First-principles data

Calculations on the Ge 3d core level of BeGeAs2 (space group I-42d) (reference: germanium, in space group 227) with DFT (r2SCAN) yield a binding energy from the valence band top of 29.77 eV, a binding energy shift of 0.41 eV, an initial state part of the shift of 0.29 eV and a screening part of the shift of 0.11 eV. Calculations on O 1s core-level photoemission in orthorhombic CuO2Sr (reference: IrO2, in space group 136) with DFT (r2SCAN) yield a binding energy from the valence band top of 528.86 eV, a binding energy shift of -1.14 eV, an initial state part of the shift of -2.08 eV and a screening part of the shift of 0.94 eV. With hybrid DFT (HSE06), we obtain for Al 2p3/2 core-level photoemission in 2H-AlCuO2 a binding energy from the valence band top of 72.70 eV. With DFT (r2SCAN), we obtain for the Ag 3d core level of AgAlTe2 (space group I-42d) (reference: silver, in space group 225) a binding energy from the valence band top of 367.85 eV, a binding energy shift of -0.45 eV, an initial state part of the shift of -1.27 eV and a screening part of the shift of 0.82 eV. Calculations on Se 3d5/2 core-level photoemission in ordered MoSe0.5S1.5 (space group P3m1, #156) with hybrid DFT (HSE06) yield a binding energy from the valence band top of 53.33 eV. With hybrid DFT (HSE06), we obtain for P 2p3/2 core-level photoemission in Ag2O12P4Sr (space group P4/nbm, #125) a binding energy from the valence band top of 131.87 eV. With DFT (r2SCAN), we obtain for the O 1s core level of ZrMo2O8 (space group C2/m) (reference: IrO2, in space group 136) a binding energy from the valence band top of 527.96 eV, a binding energy shift of -2.04 eV, an initial state part of the shift of -3.34 eV and a screening part of the shift of 1.30 eV. With hybrid DFT (HSE06), we obtain for O 1s core-level photoemission in Ba2In2O5 (space group Ima2, #46) a binding energy from the valence band top of 526.84 eV.